Calculated properties

* NaCl-type NaBr: LDA calculated bandgap 3.82 eV; vs measured: band gap 7.5 eV (rock-salt, approximate)
* InGa5As6 in P3m1: TASK calculated bandgap 1.00 eV
* ScInN2 in P3m1, -1.5% uniaxial strain along [1-100]: PBEsol calculated bandgap 1.39 eV
* Ac2NOBr in I-4m2: HSE06 calculated bandgap 1.73 eV